| compound | system | theory | mean in-plane stiffness (2D Young's modulus) [N/m] |
|---|---|---|---|
| HAlO2 | sheet | PBE+D4 | 178.4 |
| BN | freestanding sheet | DFT-LDA | 282.7 |
| Al3BN4 | freestanding sheet | PET-OMat-S (machine-learned potential) | 130.8 |
| BiSbI6 | sheet | DFT-LDA | 15.05 |
| BaSrF2I2 | freestanding sheet | DFT (PBEsol) | 42.28 |
| PbCl2 | sheet | MACE-MPA-0 (machine-learned potential) | 13.68 |
| SrFI | freestanding sheet | DFT (PBEsol) | 50.16 |
| H2MnO2 | sheet | SevenNet-l3i5 (machine-learned potential) | 44.18 |